At the r2SCAN+D3(BJ)-ATM level, Na$_2$HgSiSe$_4$ (space group I$\bar{4}$2m) shows an average electron effective mass of 0.19 mₑ.

At the r²SCAN level, LuBiO4 (space group P2/c) shows an average electron effective mass of 0.29 mₑ.

At the TASK level, CsRbCdZrO$_4$ (space group I$\bar{4}$) shows an average electron effective mass of 0.62 mₑ.

According to PBEsol, Al$_3$BP$_3$As (space group Pmm2) (remark: doubtful) has an average electron effective mass of 0.31 mₑ.

At the PBEsol level, B$_4$P$_2$AsSb (space group R3m) (remark: doubtful: the gap is so narrow that the bands may be inverted) shows an average electron effective mass of 0.32 mₑ.

According to PBEsol, SrPbAlNbO6 (space group F-43m) (remark: doubtful) has an average electron effective mass of 1.00 mₑ.

At the HSE06+D3(BJ) level, YScS3 (space group C2/m) (remark: doubtful) shows an average electron effective mass of 0.57 mₑ.

At the r²SCAN level, zirconium platinum germanide (ZrPtGe) (space group F$\bar{4}$3m) shows an average electron effective mass of 1.10 mₑ.

According to LDA, Rb$_2$ZrCl$_2$Br$_4$ (space group C2/m) (remark: doubtful) has an average electron effective mass of 1.88 mₑ.

At the HSE12s level, cesium aluminum vanadium telluride (Cs$_2$AlVTe$_4$) (space group C2) shows an average electron effective mass of 1.57 mₑ.

At the LDA level, sodium yttrium scandium selenide (Na$_2$YScSe$_4$) (space group P2/m) (remark: doubtful) shows an average electron effective mass of 0.55 mₑ.

At the LDA level, Al$_4$AsSb$_3$ (space group I$\bar{4}$2m) (remark: doubtful) shows an average electron effective mass of 0.23 mₑ.

According to r2SCAN+D3(BJ)-ATM, yttrium scandium indium nitride (Y$_3$Sc$_2$In$_2$N$_7$) (space group R$\bar{3}$m) has an average electron effective mass of 0.45 mₑ.

At the r²SCAN level, scandium bismuth sulfide (ScBiS$_3$) (space group P2$_1$/m) shows an average electron effective mass of 0.70 mₑ.

At the MS2 level, LaPO$_3$ (space group R3m) (remark: doubtful) shows an average electron effective mass of 2.30 mₑ.

According to HSE06, NaICl2 (space group P63/mmc) has an average electron effective mass of 0.57 mₑ.

According to PBEsol, InGa5P4As2 (space group P1) has an average electron effective mass of 0.08 mₑ.

At the PBEsol level, intermetallic LiHfIrSn (space group F$\bar{4}$3m) (remark: doubtful: two programs disagree under PBEsol) shows an average electron effective mass of 5.67 mₑ.

According to LDA, BaSnWO6 (space group P312) has an average electron effective mass of 0.64 mₑ.

At the PBEsol level, Tl$_3$SO$_4$F (space group P$\bar{4}$3m) shows an average electron effective mass of 0.30 mₑ.

At the revTPSS level, Cd$_2$SnGeP$_4$ (space group I$\bar{4}$) shows an average electron effective mass of 0.07 mₑ.

At the r²SCAN level, Ca3BPO3 (space group P63/mmc) (remark: doubtful) shows an average electron effective mass of 0.92 mₑ.

At the r2SCAN+D4 level, copper mercury aluminum sulfide (CuHg$_2$AlS$_4$) (space group I$\bar{4}$) shows an average electron effective mass of 0.11 mₑ.

According to rVV10, NbOFBr$_2$ (space group C2) has an average electron effective mass of 4.82 mₑ.